Simulation summary

Compound & Symmetry & Case & Functional & Remark & Result \\
\hline
monoclinic ordered AgFeSe0.5Te1.5 & C2, no. 5 & - & MACE-MPA-0 (machine-learned potential) & not the ground state & bulk modulus B 41 GPa \\
HfZr5C & Cm & - & PET-MAD-S 1.6 (machine-learned potential) & - & shear modulus (VRH average) 52.32 GPa; isotropic Young's modulus in the Voigt–Reuss–Hill (VRH) scheme 131.5 GPa; highest phonon frequency at q = 0 for the cell used in the calculation 504.8 cm^-1; mixing enthalpy with respect to P-31m Hf6C and P-31m Zr6C 0.830 meV per atom; VRH Poisson's ratio 0.256; polycrystalline longitudinal elastic wave velocity vl 4.689 km s⁻¹ \\
GaPd2Cu & Fm-3m & - & DFT (LDA) & - & atomic volume 13 A^3/atom \\
orthorhombic CSe2 & Cmce, no. 64 & pressure: 3 GPa & HSE06+D3 & doubtful: two programs disagree under rVV10 & a-axis length 6.032 angstrom; b lattice parameter 5.393 angstrom \\
tetragonal MgSnBi2 & I-42d, no. 122 & - & PET-OMAD-S (machine-learned potential) & - & elastic stiffness constant C44 16.26 GPa; VRH Poisson's ratio 0.336; polycrystalline longitudinal elastic wave velocity vl 2.844 km s⁻¹; polycrystalline transverse sound velocity 1.415 km s⁻¹; Debye temperature from elastic constants 141.4 K \\
Sc3TlIn2Te6 & C2/m & - & BEEF-vdW & - & formation energy per atom -0.9 eV per atom \\
InGaSeTe & P3m1 & -1.5% biaxial strain in the (0001) plane, other dimensions held & r2SCAN+D3(BJ) & - & lowest Γ-point phonon frequency excluding acoustic modes (imaginary reported as negative) 17.24 cm^-1 \\
W2MoGeC4 & P3m1 & +1% biaxial strain in the (11-20) plane & DFT-PBEsol & without LO-TO splitting & maximum zone-center phonon frequency (no LO-TO splitting) 719 cm^-1 \\
BeRu3Ti4 & Im-3m & - & DFT-PBEsol & - & D(E) averaged from about 0.4 eV below to about 0.4 eV above EF 0.384 states/eV per atom; shear modulus (VRH average) 106.5 GPa; isotropic Young's modulus in the Voigt–Reuss–Hill (VRH) scheme 272.8 GPa; highest phonon frequency at q = 0 for the cell used in the calculation 452.8 cm^-1; mixing enthalpy with respect to Pm-3m BeTi and Pm-3m RuTi 25.62 meV per atom; VRH Poisson's ratio 0.281 \\
tetragonal ScPt6In & P4/mmm, no. 123 & - & PET-OMat-S (machine-learned potential) & - & atomic volume 16 A^3/atom \\
hexagonal ordered CsAgSe0.5Te0.5 & P-6m2, no. 187 & using the Rb2Ag2SeTe cell parameters & AM05 & - & lowest Γ-point phonon frequency excluding acoustic modes (imaginary reported as negative) 44.68 cm^-1 \\
orthorhombic AgNbSe3 & Cmcm, no. 63 & - & DFT-PBEsol & without LO-TO splitting & maximum zone-center phonon frequency (no LO-TO splitting) 269 cm^-1 \\